Simulation summary

Task: estimate the Boltzmann equation in PET-MAD, on a structure that the potential relaxed and DFT didn't result for Cs2Cu2GeSe4 [Fddd] (temperature: 300).
Answer: off-diagonal share of the lattice thermal conductivity at 300 K in an MLIP-based BTE calculation 22.52 %, 4ph share of the total scattering rate of heat-carrying phonons at 300 K (phonon BTE with an ML potential) 11.7 %, phonon mean free path at 50% cumulative lattice thermal conductivity at 300 K (BTE, machine-learning potential) 6.4 nm, phonon thermal conductivity along a at 300 K from the BTE with MLIP force constants 0.71 W/m-K, b-axis lattice thermal conductivity at 300 K (machine-learned interatomic potential, phonon BTE) 0.32 W/m-K and lattice contribution to the c-axis thermal conductivity at 300 K from Boltzmann transport theory with a machine learning potential (MLP) 0.35 W/m-K

Q: What does r²SCAN give for Ba2C3 [I-43d]?
A: The G is 23 GPa and the Young's modulus E is 60 GPa.